Simulation summary

NiNb<sub>3</sub>F<sub>18</sub> (P-3c1) was studied in r2SCAN+rVV10, where its calculated density equals 4.03 g/cm3, its formation energy ΔE<sub>cp</sub> relative to the most competing phases equals 16 meV per atom and its cohesive energy equals 4.97 eV per atom.